Calculated properties

B3LYP-D4/C-PCM with 12 explicit outer waters predicts that aqueous-phase [Pt(C2O4)(OH)(H2O)]− (square planar, singlet, ligand bound by 2 carboxyl O; ligand, in any protonation state: oxalate) has a mean Pt–O_carboxyl distance of 2.035 angstrom, an average Pt–O distance to the hydroxo ligands of 2.015 angstrom, an average Pt–OH₂ bond length of 2.055 angstrom, a H-bond count with outer waters (solute as donor) of 2 and a H-bond count with outer waters (solute as acceptor) of 8.